With MACE-MPA-0 (machine-learned potential), we obtain for Mg2RuGa (No. 194) an incompressibility of 75 GPa.
With SevenNet-0 (machine-learned potential), we obtain for AgSn4 (No. 68) an incompressibility of 44 GPa.
Calculations on In2ScTi5Ag4 (I4/mmm) with SevenNet-0 (machine-learned potential) yield an incompressibility of 93 GPa.
Calculations on NbRu3B (Pm-3m) with HISS+SOC yield an incompressibility of 318 GPa.
Calculations on V2CrCo6Al3 (No. 71) with PET-OMat-S (machine-learned potential) yield an incompressibility of 192 GPa.
Calculations on SrMgCu2Zn2 (No. 164) with PBEsol yield an incompressibility of 58 GPa.
Calculations on K2Li4LaAcAs4 (No. 12) with PET-MAD-S 1.6 (machine-learned potential) yield an incompressibility of 32 GPa.
With PBEsol, we obtain for Y2SbTe (No. 123) an incompressibility of 68 GPa.
Calculations on Al2Ge4O11 (P-1) with SevenNet-l3i5+D3(BJ) (machine-learned potential) yield an incompressibility of 45 GPa.
With PBEsol, we obtain for BaAg2GaGe (I-4m2) an incompressibility of 59 GPa.
Calculations on BaSrPd4Sn4 (No. 2) with PET-OMAD-S (machine-learned potential) yield an incompressibility of 62 GPa.
Calculations on V5Ge (No. 65) with MACE-MPA-0 (machine-learned potential) yield an incompressibility of 167 GPa.
With PBEsol, we obtain for NiZnTe (No. 129) an incompressibility of 93 GPa.
Calculations on Hf3TaCN3 (No. 71) with PET-MAD-S 1.6 (machine-learned potential) yield an incompressibility of 230 GPa.
Calculations on Mg2NiAu4 (I4/mmm) with PET-OMat-S (machine-learned potential) yield an incompressibility of 101 GPa.
With PBEsol, we obtain for Na2InSbI6 (No. 146) an incompressibility of 14 GPa.
With HISS, we obtain for Y2Ir2Ga (Immm) an incompressibility of 138 GPa.
Calculations on SnSiGe5C (No. 8) with PET-OMAD-S (machine-learned potential) yield an incompressibility of 78 GPa.
Calculations on TiRh7 (No. 225) with PET-MAD-S 1.6 (machine-learned potential) yield an incompressibility of 232 GPa.
With PBEsol, we obtain for Hf2CoP (No. 38) an incompressibility of 180 GPa.
With PBEsol, we obtain for CsAuMnTe2 (No. 67) (remark: not the ground state) an incompressibility of 18 GPa.
With PBEsol, we obtain for MoRu5Si4 (No. 123) an incompressibility of 284 GPa.
Calculations on Mg5Hg2S6Se (No. 44) with PET-OMat-S (machine-learned potential) yield an incompressibility of 51 GPa.
Calculations on Y2S2Se (No. 71) with PET-OMAD-S (machine-learned potential) yield an incompressibility of 53 GPa.